First-principles data

[LDA] Y2ZnGeN4 [Pm], As substituting for N (next to 2 Ge), 1 in 16 (remark: doubtful: it includes the strain energy of another functional's geometry): substitution energy = -0.89 eV
[r2SCAN+SOC] Hf2Si [I4/mcm, #140], copper-on-hafnium substitution, 1 out of 16 (remark: doubtful: it includes the strain energy of another functional's geometry): substitution energy = 2.81 eV
[HSE06] MgV2HfO6 [R3], Zr substituting for Hf, 1 in 4 (remark: doubtful: it includes the strain energy of another functional's geometry): substitution energy = 0.15 eV
[rVV10] PtS [P4_2/m, #84], tungsten-on-platinum substitution (site 3 of 3), 1 out of 16 (remark: doubtful: it includes the strain energy of another functional's geometry): substitution energy = 2.39 eV
[HSE06+D3(BJ)] In3GaSe4 [Cm], Zn substituting for In (site 3 of 3), 1 in 12 (remark: doubtful: it includes the strain energy of another functional's geometry): substitution energy = 0.76 eV
[r2SCAN] Ga3PAsSb [P-4m2], Bi substituting for As, 1 in 4: substitution energy = 1.18 eV
[LDA] Cu2HgSiSeTe3 [Cm, #8], cadmium-on-mercury substitution, 1 out of 4 (remark: doubtful: it includes the strain energy of another functional's geometry): substitution energy = -0.45 eV
[rev-vdW-DF2] Sb2SeTe2 [P-1, #2], bromine-on-selenium substitution (6-fold site), 1 out of 6: substitution energy = -0.14 eV
[HSE06] Zn2SeTe [P3m1, #156], chlorine-on-tellurium substitution (site 3 of 4), 1 out of 12 (remark: doubtful): substitution energy = 1.13 eV
[PBEsol] ScAl5N6 [P3m1, #156], silicon-on-aluminum substitution (site 1 of 5), 1 out of 20: substitution energy = 1.60 eV
[MS-PBEl] Ta3MoN4 [P2/m], As substituting for N (next to 1 Mo and 5 Ta), 1 in 16 (remark: doubtful: it includes the strain energy of another functional's geometry): substitution energy = 4.34 eV
[r2SCAN] Co4NiCu [R3, #146], rhodium-on-cobalt substitution (next to 6 Co, 3 Cu and 3 Ni), 1 out of 16: substitution energy = -0.04 eV
[PBEsol] ZrSiS [P4/nmm, #129], zinc-on-silicon substitution, 1 out of 8 (remark: doubtful): substitution energy = 0.89 eV
[SevenNet-0 (machine-learned potential)] 211 MAX phase Ta2AlC, lead-on-aluminum substitution, 1 out of 8: substitution energy = 1.41 eV
[r2SCAN] Rb2TeBr6 [I4/m], I substituting for Br (1-fold site), 1 in 24: substitution energy = 0.45 eV
[HSE06] PtPd9Sn2 [P4/mmm], Pb substituting for Sn, 1 in 8 (remark: doubtful: it includes the strain energy of another functional's geometry): substitution energy = 0.90 eV